Computed values

transition-state theory on r2SCAN+rVV10 run on a-SiO₂ surface covered with fluorine at 4.1 atoms/nm², reaction MoOCl4 → MoOCl3* + Cl* (opening one of the surface's Si-O bonds), 1.45 nm² slab cell, gas phase at 10 Pa (remark: this method missed its lab check on sticking probabilities; a higher saddle may lie on the way; one patch of a glass that a learned potential made; the slab has a lower form; with estimated vibrations) finished: log₁₀ of the Arrhenius prefactor for the surface reaction starting from the adsorbed state, in s⁻¹, at 250 °C = 12.2, log10(k/s⁻¹) from the adsorbed state at 250 °C = -0.2
transition-state theory on r2SCAN+rVV10 run on clean (110) facet of W, reaction [C4H9S]* + Hf(MeCp)2Me(OMe) → Me* + [C4H9S]Hf(MeCp)2(OMe) (Hf(MeCp)2Me(OMe) = methoxo(methyl)bis(methylcyclopentadienyl)hafnium) at a full inhibitor layer of butanethiol (bound by BuSH → C4H9S* + ½ H2; 6.1 per nm²), 1.48 nm² slab cell, gas phase at 10 Pa (remark: not checked against measurements; an inhibitor lifts off the surface, over an unknown barrier; from a constrained structure, not a true saddle; with estimated vibrations) finished: log₁₀ of the Arrhenius prefactor for the surface reaction starting from the adsorbed state, in s⁻¹, at 250 °C = 9.7, log10(k/s⁻¹) from the adsorbed state at 250 °C = -72.7
transition-state theory on r2SCAN+rVV10 run on clean (110) facet of Mo, reaction Ru(EtCp)(dmpd) → Ru(EtCp)* + dmpd* (Ru(EtCp)(dmpd) = (2,4-dimethylpentadienyl)(ethylcyclopentadienyl)ruthenium), 1.12 nm² slab cell, gas phase at 10 Pa (remark: this method missed its lab check on sticking probabilities; a higher saddle may lie on the way; crowded by its periodic images; the adsorbed molecule has a nearly broken bond; with estimated vibrations) finished: log₁₀ of the Arrhenius prefactor for the surface reaction starting from the adsorbed state, in s⁻¹, at 250 °C = 12.8, log10(k/s⁻¹) from the adsorbed state at 250 °C = 4.7
transition-state theory on r2SCAN+rVV10 run on clean (111) facet of Cu, reaction [C8H17O3P]H* + Ru(EtCp)2 → [C8H17O3P]Ru(EtCp)* + EtCpH (Ru(EtCp)2 = bis(ethylcyclopentadienyl)ruthenium) at a full inhibitor layer of octylphosphonic acid (bound by OctPO3H2 → PC8H18O3* + ½ H2; 5.4 per nm²), less one molecule per cell,, 1.48 nm² slab cell, gas phase at 10 Pa (remark: not checked against measurements; from a constrained structure, not a true saddle; the reference layer relaxed to a lower form; with estimated vibrations) finished: log₁₀ of the Arrhenius prefactor for the surface reaction starting from the adsorbed state, in s⁻¹, at 250 °C = 13.9, log10(k/s⁻¹) from the adsorbed state at 250 °C = -56.1